Computed values

[LDA] Li4NH (I4_1/a), (001) slab, 4.9 Å film: E_surf = 1.0 J/m²
[PBE] cadmoselite (CdSe), (11-20) slab, 8.6 Å film (remark: doubtful: it includes the strain energy of another functional's geometry): E_surf = 0.2 J/m²
[LDA] ScInN2 (C2/m), (100) surface, 6.8 Å film: E_surf = 1.2 J/m²
[PBE] LiF, (001) slab, 9.8 Å film (remark: doubtful: it includes the strain energy of another functional's geometry): E_surf = 0.2 J/m² [observed: LiF (Fm-3m): surface energy = 0.34 J/m² (single crystal)]
[PBE] CuInAl (Fmmm), (110) slab, 8.8 Å film (remark: doubtful: it includes the strain energy of another functional's geometry): E_surf = 0.9 J/m²
[PBEsol] MnP-type NiSi (Pnma), (001) surface, 8.4 Å film (remark: doubtful: it includes the strain energy of another functional's geometry): E_surf = 2.2 J/m²
[LDA] SnP (P-3m1), (11-20) slab, 8.3 Å film (remark: doubtful: it includes the strain energy of another functional's geometry): E_surf = 0.6 J/m²
[PBE+D3] beta-Si3N4, (0001) slab, 4.4 Å film (remark: doubtful: it includes the strain energy of another functional's geometry): E_surf = 3.0 J/m² [observed: Si3N4 (phase not stated): mean surface energy = 1.8 J/m² (clean powder)]